formula & symmetry & method & remark & result \\
\hline
trigonal Ni5Ta4O15 & No. 147 & HSE06 hybrid DFT & - & largest atomic moment 1.72 μB; magnetisation 0.00 T; lead of parallel spins over the best other order -6 meV per magnetic atom \\
NiSn(BO3)2 & R-3 & r2SCAN meta-GGA & the magnetic order is undecided & largest atomic moment 1.70 μB; magnetisation 0.00 T; lead of parallel spins over the best other order 0.0 meV per magnetic atom \\
orthorhombic LuY2Ni & No. 62 & r2SCAN meta-GGA & - & largest atomic moment 0.08 μB; magnetisation 0.07 T; size of the spin polarisation at Fermi level 14 %; lead of parallel spins over the best other order 5 meV per magnetic atom \\
CuP2O6 & C2/c & r2SCAN+U+rVV10 & the magnetic order is undecided & largest atomic moment 0.79 μB; magnetisation 0.00 T; lead of parallel spins over the best other order -3 meV per magnetic atom \\
PdGe7V16O48 & P-1 & r2SCAN+U & - & largest atomic moment 0.77 μB; magnetisation 0.00 T; lead of parallel spins over the best other order -2 meV per magnetic atom \\
Ca9Re10O40 & I-4 & r2SCAN meta-GGA & the magnetic order is undecided & largest atomic moment 0.33 μB; magnetisation 0.09 T; size of the spin polarisation at Fermi level 100 %; lead of parallel spins over the best other order -1 meV per magnetic atom \\
Fe4Ni5Al10 & R-3m & r2SCAN meta-GGA & - & largest atomic moment 0.94 μB; magnetisation 0.00 T; size of the spin polarisation at Fermi level 0.00 %; lead of parallel spins over the best other order -144 meV per magnetic atom \\
KNaLa2V2O8 & P21/m & r2SCAN meta-GGA & the magnetic order is undecided & largest atomic moment 0.68 μB; magnetisation 0.11 T; lead of parallel spins over the best other order 1 meV per magnetic atom \\
monoclinic AgBe6Au11O24 & No. 8 & r2SCAN+rVV10 & - & largest atomic moment 0.41 μB; magnetisation 0.00 T; lead of parallel spins over the best other order -7 meV per magnetic atom \\
tetragonal ThCoGeN & No. 129 & r2SCAN meta-GGA & - & largest atomic moment 1.31 μB; magnetisation 0.00 T; size of the spin polarisation at Fermi level 0.00 %; lead of parallel spins over the best other order -51 meV per magnetic atom \\
tetragonal CaCo7F16 & No. 97 & HSE06 hybrid DFT & - & largest atomic moment 2.73 μB; magnetisation 0.13 T; lead of parallel spins over the best other order -11 meV per magnetic atom \\
tetragonal Co5Al3 & No. 139 & r2SCAN meta-GGA & - & largest atomic moment 2.22 μB; magnetisation 0.76 T; size of the spin polarisation at Fermi level 97 %; lead of parallel spins over the best other order 61 meV per magnetic atom \\
monoclinic MgIn14RuO24 & No. 5 & r2SCAN meta-GGA & the magnetic order is undecided & largest atomic moment 1.16 μB; magnetisation 0.05 T; lead of parallel spins over the best other order 0.0 meV per magnetic atom \\
orthorhombic ScCo2RuB2 & No. 65 & r2SCAN meta-GGA & - & largest atomic moment 0.72 μB; magnetisation 0.00 T; size of the spin polarisation at Fermi level 0.00 %; lead of parallel spins over the best other order -8 meV per magnetic atom \\
Fe5Ge2B & I4/mcm & r2SCAN meta-GGA & the magnetic order is undecided & largest atomic moment 2.40 μB; magnetisation 1.43 T; size of the spin polarisation at Fermi level 45 %; lead of parallel spins over the best other order 1 meV per magnetic atom \\
hexagonal Cm3O & No. 182 & r2SCAN meta-GGA & the magnetic order is undecided & largest atomic moment 6.64 μB; magnetisation 0.00 T; size of the spin polarisation at Fermi level 0.00 %; lead of parallel spins over the best other order -23 meV per magnetic atom \\